DFT results

Compound  Space group  Case  Functional  Remark  Result
Hf-Cd compound HfCd  P4/nmm  r2SCAN structure  r2SCAN + SOC  -  areal ballistic conductance for transport normal to the (001) plane 0.387 ×10¹⁵ S/m²; areal ballistic conductance for transport normal to the (100) plane 0.465 ×10¹⁵ S/m²; areal ballistic conductance for transport normal to the (110) plane 0.509 ×10¹⁵ S/m²; areal ballistic conductance for transport normal to the (101) plane 0.469 ×10¹⁵ S/m²; areal ballistic conductance for transport normal to the (111) plane 0.514 ×10¹⁵ S/m²
toluene adsorbed on α-cristobalite SiO2(101) with 4.9 single silanols per nm²  -  coverage 0.61 per nm², intact  HSE06-D3//r2SCAN+rVV10  the same calculation in r2SCAN+rVV10 missed its lab check  adsorption energy (negative if bound) -0.71 eV
low-density amorphous structure of InGaZnO4 at 5.53 grams per cubic centimetre  -  O atom (neighbours In at 2.15 Å (which has 6 O), In at 2.18 Å (5 O), In at 2.21 Å (5 O), In at 2.26 Å (5 O), Zn at 2.47 Å (4 O); 2.55 Å from the defect) at interstitial H (charge -1; as H on metal; nearest metals Zn at 1.7 Å, In at 1.9 Å, Zn at 2.9 Å, In at 2.9 Å and In at 3.4 Å)  r2SCAN meta-GGA  not checked against measurements; a learned potential made the glass; usually not the lowest form at this charge; without the cell's charged background, about 0.2 eV higher per unit of positive charge; with the core hole its sign may differ  initial-state O 1s core-level binding energy shift relative to the O average in the defect-free film -0.77 eV; initial-state oxygen 1s core-electron binding energy minus that of the same atom without the defect -0.52 eV
magnesium and niobium co-doped GaN, rocksalt phase, at 16.7% and 8.33% of the cation sites, respectively  -  stress-free, one quasi-random Ga36Mg8Nb4N48 cell  r2SCAN+rVV10  -  N effective coordination number 5.8; d_mean(N), bond length 2.118 Å
monoclinic HfO2  P21/c  Si on Hf's site  HSE06 hybrid DFT  -  shortest Si–O separation, defect charge -1 1.66 Å; off-center displacement of Si (charge state -1) 0.61 Å; shortest Si–O separation, defect charge -2 1.77 Å; off-center displacement of Si (charge state -2) 0.47 Å
non-crystalline In-Ga oxide of metal composition In:Ga = 1:2  -  21 non-hydroxyl O atoms (those within 4 Å of the defect) at an O vacancy holding two H (charge +2; as one H on metal and a hydroxyl; the missing O was bonded to 1 In and 2 Ga; nearest metals Ga at 1.8 Å, In at 2.1 Å, Ga at 2.2 Å, In at 3.3 Å and Ga at 3.6 Å)  r2SCAN meta-GGA  not checked against measurements; a learned potential made the glass; the structure isn't a minimum in HSE06; without the cell's charged background, about 0.2 eV higher per unit of positive charge  average initial-state O 1s core-level binding energy shift relative to the same atoms in the defect-free structure 0.13 eV
In-site-doped In2O3 (Ia-3) with [Nb]/([Nb] + [In]) = 3.12% (9.5×10²⁰ cm⁻³)  -  periodic array of neutral dopants, site beside 6 O, at the undoped r2SCAN lattice, site symmetry 2, no spin-orbit coupling  r2SCAN meta-GGA  the same calculation in HSE06 missed its lab check; another form is close in energy, and other methods may prefer it; the mass is rough, as the band is strongly mixed  m*_e,opt 0.621 m₀; unscreened plasma frequency 2.06 eV
Gd in place of Hf at the head-to-tail 90° domain wall on (011) in polar orthorhombic (Pca21) HfO2  -  a twin that exchanges b and c, by the operation (a,c,b), charge -1, defect at (0.5, 0.5, 0) of the non-polar parent's cell, one defect per 74 Å² of wall  HSE06 on r2SCAN+rVV10 geometries  not checked against measurements; the two domains differ here, though by symmetry they shouldn't; the periodic cell distorts the wall's potential step; uncorrected for its images' field, which can attract the wall  absolute difference in defect energy between the two domains 0.035 eV
gaseous bis(trimethylsilyl)selenium (Se(SiMe3)2)  -  C atom (bonded to 3 H and Si; one of 6 alike), isolated molecule  HSE06 ΔSCF on r2SCAN+rVV10 geometries  its lab check passed, but lacked some of these elements  C 1s ionization potential (IP, relative to vacuum, aligned to one experimental line) 289.75 eV; E_B(C 1s) − E_B(C 1s of C bonded to 4 H in gas-phase CH4) -1.09 eV
amorphous phase of In-Ga-Zn-O with 3:1:1 cation stoichiometry  -  O atom (bonded to 4 In; 3.78 Å from the defect) at interstitial H (charge -1; as H on metal; nearest metals In at 1.8 Å, Zn at 1.9 Å, Ga at 2.7 Å, In at 2.9 Å and In at 3.3 Å)  HSE06 on r2SCAN geometries  such values missed their lab check; a learned potential made the glass; usually not the lowest form at this charge  electric quadrupole coupling constant C_Q of the O-17 nucleus -1.82 MHz
dissociative attachment process e + IrClBr3 → Cl⁻ + IrBr3 in the gas phase  -  -  CCSD(T)//ωB97X-D3(BJ)  not checked against measurements; a ground state's spin is unsure  thermochemical onset at 0 K -1.32 eV
the gas-phase dissociative electron attachment e⁻ + SiMe(SiH3) → Si(SiH3)⁻ + CH3  -  -  r2SCAN-D4//ωB97X-D3(BJ)  not checked against measurements  thermochemical onset at 0 K 0.86 eV
Ru(0001) with 6.0 Cl per nm² on its terrace  -  etch step *RuOCl2 + *Cl → RuOCl3(g) (the Ru is an adatom, and takes Cl from the terrace), 1.01 nm² cell  transition-state theory on r2SCAN+rVV10  not checked against measurements; a structure isn't fully relaxed; the products lie above the transition state  log10(k/s⁻¹) for barrier crossing at 25 °C 8.7; log10(k/s⁻¹) for barrier crossing at 250 °C 10.4; log10(k/s⁻¹) for barrier crossing at 600 °C 11.3
RuAl(110) slab, initially bare, with I surface coverage of 4.0 atoms per square nanometre  -  1.00 nm² cell  r2SCAN+rVV10  r2SCAN+rVV10's magnetism here may be an artefact  average Bader charge on added I atoms coordinated to 2 Ru -0.33 e; average I–Ru distance for added I with 2 bonded Ru neighbours 2.720 Å
gas-phase reaction Cu(acac)(NH3) → Cu(acac) + NH3  -  acac: acetylacetonato  PBE0-D3(BJ)  this method missed its lab check  bond dissociation energy at 298 K (as an enthalpy) 114.7 kJ/mol; molar reaction entropy Δ_rS_m at 298 K and 1 bar 128 J/(mol K)
an extra Cu atom in amorphous SnO2  -  charge +2, Fermi level at mid-gap, mean over cells' lowest sites  DD-PBE0 on r2SCAN geometries  not checked against measurements; a learned potential made the glass  solution energy (atomic Cu reference) -5.75 eV